DFT results

| crystal | symmetry | system | theory | remark | result |
|---|---|---|---|---|---|
| Ca3Pd2In3Ge | P-62m | (10-10) surface, 13.1 Å film | HSE12s | doubtful: it includes the strain energy of another functional's geometry | surface energy 0.83 J/m2 |
| CuHf2Bi3 | P-4m2 | - | DFT (PBEsol) | - | density of states within about 0.4 eV of the Fermi level 0.580 states/eV per atom |
| Co7P4 | P-6m2 | neutral H interstitial, 33-atom cell | HSE06 hybrid DFT | doubtful: the cells may be in different spin or electronic states, so their differences needn't come from the stated change | density of states within about 0.4 eV of the Fermi level 0.208 states/eV per atom; spin polarisation near the Fermi level 16.73 %; net spin moment of the cell 12.41 μB; largest spin moment on one atom 1.542 μB |
| orthorhombic CuGeO3 | - | 2D sheet, 2 layers | LDA+U | not the ground state | electron affinity 6.27 eV |